Simulation summary

W2MoS6, neutral Mo-on-S antisite (next to 2 Mo and 1 W) in a sheet, 27-atom cell
functional: GGA-PBE
remark: doubtful
electron affinity: 4.82 eV

chalcopyrite Ga2PAs(110) slab, 5.9 Å thick
functional: PBE+D3
electron affinity: 4.89 eV